Calculated properties

HSE06+D3 run on AlSeCl (P-1) finished: calculated bandgap = 4.4 eV
PET-MAD-S 1.6 (machine-learned potential) run on ordered In₀.₅Ga₀.₅Sb (R3m) (remark: without LO-TO splitting) finished: highest optical phonon frequency at Γ = 213 cm^-1